First-principles data

According to r2SCAN, vacancy-assisted Cr migration in IrO2 (P42/mnm) (Ir-site substitutional–vacancy pair, vacancy also on the Ir site) has a net Bader charge of the Cr atom in the transition state of 2.02 e, a magnetic moment of Cr at the transition state of 2.07 μ_B, a V_rel (saddle point) of 0.8 Å3 and a closest Cr-O contact in the saddle-point configuration of 1.79 angstrom.
According to r2SCAN, a Cr dopant on a Si site (Cr_Si) in CoSi2 (Fm-3m) has a q_Bader(Cr) of 0.84 e, an atomic magnetic moment of chromium of 0 μ_B, an Ω_rel of 0.4 Å3, a nearest Cr–Co separation of 2.25 angstrom and a nearest Cr–Si separation of 2.66 angstrom.
According to r2SCAN, interstitial Cr diffusion in IrSi (Pnma) (lattice parameters b < a < c) has a net atomic charge of Cr from Bader analysis, lowest-energy state of 0.73 e, a magnetic moment of the chromium atom in the minimum-energy configuration of 1.83 μ_B, a ΔV_rel (ground state) of 15.8 Å3, a d_min(Cr-Si) in the lowest-energy configuration of 2.28 angstrom and a d_min(Cr-Ir) in the lowest-energy configuration of 2.50 angstrom.
At the r2SCAN level, interstitial Cr diffusion in RuSi (Pm-3m) shows a net Bader charge of the Cr atom in the transition state of 0.03 e, a magnetic moment of Cr at the transition state of 0 μ_B, a V_rel (saddle point) of 22.9 Å3, a closest Cr-Si contact in the saddle-point configuration of 2.06 angstrom and a closest Cr-Ru contact in the saddle-point configuration of 2.10 angstrom.